First-principles data

Pr2PuN4 (Pbam) | r2SCAN | electron effective mass: 2.40 electron masses
LiLu(CO3)2 (R-3, No. 148) | r2SCAN shifted to the HSE06 gap | refractive index at 589 nm (across c): 1.77 | refractive index at 589 nm (along c): 1.58
VPN3 (Amm2, No. 38) | HSE06 | computed least direct gap: 1.12 eV
NbCuSn (Pnma, No. 62), 119Sn Mössbauer resonance | r2SCAN | isomer shift against CaSnO3 or SnO2 (Sn): 1.48 mm/s | quadrupole splitting (Sn): -0.80 mm/s | field gradient Vzz (Sn): 9.35 ×10²¹ V/m² | field gradient's asymmetry (Sn): 0.47
MoMnCo2 (Fm-3m, No. 225) | r2SCAN | interband ε2 (0.5 eV): 26 | interband ε2 (0.75 eV): 25 | interband ε2 (1 eV): 28 | interband ε2 (1.25 eV): 29 | interband ε2 (1.5 eV): 35 | interband ε2 (2 eV): 46
Ba3Pd4Ge4 (Immm, No. 71) | r2SCAN | states at the Fermi level: 0.51 per eV per atom
Li4CuH5 (R-3m, No. 166) | r2SCAN shifted to the HSE06 gap | refractive index at long wavelengths: 2.48 | electronic permittivity: 6.13 | refractive index at 589 nm: 3.30 | birefringence at long wavelengths: 0.218 | birefringence at 589 nm: 0.539 | onset of direct absorption at 1 per μm: 2.00 eV
LiSr2BiO (P4/mmm, No. 123) | r2SCAN | computed least direct gap: 0.31 eV | computed band gap with spin-orbit coupling: 0.00 eV
LaAg2Zn10 (Fmmm) | r2SCAN | colour CIELAB (L*): 88 | colour CIELAB (a*): -3 | colour CIELAB (b*): 3 | colour CIELAB (C*): 5
SrScInBr6 (P-31c, No. 163) | r2SCAN+rVV10 shifted to the HSE06 gap | onset of direct absorption at 1 per μm: 3.28 eV | computed onset above band gap: 0.27 eV | onset of direct absorption at 10 per μm: 3.50 eV | direct absorption at 589 nm: 0.00 per μm | efficiency of an ideal solar cell 0.5 μm thick by direct absorption: 2.3 %
Rb2BeSiTe4 (Fddd, No. 70) | r2SCAN+rVV10 | volume: 36 Å³ per atom
Hf4FeBi2 (I4/mcm) | r2SCAN | electrons per atom (filled shells, Hf 5d): 3.1 | band centre from the Fermi level (filled shells, Hf 5d): -2.21 eV | electrons per atom (filled shells, Fe 3d): 6.7 | band centre from the Fermi level (filled shells, Fe 3d): -2.66 eV | electrons per atom (filled shells, Bi 6s): 1.7 | band centre from the Fermi level (filled shells, Bi 6s): -11.53 eV
CeBi2O4Cl (P4/mmm, No. 123) | r2SCAN+U | volume: 17 Å³ per atom
CsLiTiCl6 (P312, No. 149) | r2SCAN+rVV10 | energy above hull: 56 meV/atom | cohesive energy: 3.75 eV/atom | density: 2.48 g/cm³
NdSBr (P21/c) | r2SCAN+rVV10 | electrons per atom (filled shells, Nd 5d): 1.7 | electrons per atom (filled shells, S 3p): 4.7 | band centre from the valence band top (filled shells, S 3p): -1.50 eV | electrons per atom (filled shells, Br 4p): 5.4 | band centre from the valence band top (filled shells, Br 4p): -2.36 eV
V(OH)F (P212121, No. 19) | r2SCAN+U | electrons per atom (filled shells, F 2p): 5.7 | band centre from the valence band top (filled shells, F 2p): -6.96 eV
Au2InGeTe4 (I-4) | r2SCAN+rVV10 | electrons per atom (filled shells, Au 5d): 9.7 | band centre from the Fermi level (filled shells, Au 5d): -4.43 eV | electrons per atom (filled shells, In 5s): 1.2 | band centre from the Fermi level (filled shells, In 5s): -6.75 eV | electrons per atom (filled shells, In 5p): 1.7 | electrons per atom (filled shells, Ge 4s): 1.7
CoRu4Ga5 (P4/mmm, No. 123) | r2SCAN | formation energy: -0.3 eV per atom
C15H23AlSi (P-1) | r2SCAN+rVV10 | mean Bader basin volume (Al): 5.2 Å³ | mean Bader basin volume (Si): 4.5 Å³ | mean Bader basin volume (C): 12.1 Å³ | mean Bader basin volume (H): 7.4 Å³
Cu2SnS3 (Fdd2, No. 43), 119Sn Mössbauer resonance | r2SCAN | isomer shift against CaSnO3 or SnO2 (Sn): 1.80 mm/s | quadrupole splitting (Sn): 1.00 mm/s | field gradient Vzz (Sn): -11.3 ×10²¹ V/m² | field gradient's asymmetry (Sn): 0.64
Hf2NbRh5 (Pbam, No. 55) | r2SCAN | formation energy: -0.8 eV per atom
HfCuP2 (P4/nmm, No. 129) | r2SCAN | nearest neighbours (Cu–P): 2.42 Å | nearest neighbours (P–P): 2.53 Å | nearest neighbours (Hf–P): 2.68 Å
AuCu3-type PuAl3 | r2SCAN | density: 7.00 g/cm³; vs lab value: density = 6.862 g/cm³ (cubic, form stable above 1483 K, X-ray density)
SrNiAlSi2 (I-4m2, No. 119) | r2SCAN | unscreened plasma energy of free electrons: 4.10 eV | least unscreened plasma energy over polarisations: 3.16 eV | lowest plasmon: 15.22 eV | interband onset: 0.42 eV | sunlight absorbed by an opaque piece: 51 % | daylight through a 10 nm film: 26 %